With r²SCAN, we obtain for an O atom (bonded to 2 In, 1 Ga and 1 Zn; to 2 In and 1 Ga without the defect; 3.73 Å from the defect) at an O vacancy holding one H (charge +1; as H on metal; the missing O was bonded to 1 In and 2 Zn; nearest metals Zn at 1.8 Å, In at 2.2 Å, Zn at 2.3 Å, In at 2.8 Å and Ga at 3.1 Å) in a-InGaZnO4 (cooling rate 270 K/ps) (remark: not checked against measurements; a learned potential made the glass; includes a lasting rearrangement of the glass; without the cell's charged background, about 0.2 eV higher per unit of positive charge; with the core hole its sign may differ) an initial-state O 1s core-level binding energy shift relative to the O average in the defect-free film of -0.06 eV and an O 1s binding energy shift in the initial-state approximation, relative to the same atom without the defect of 0.14 eV.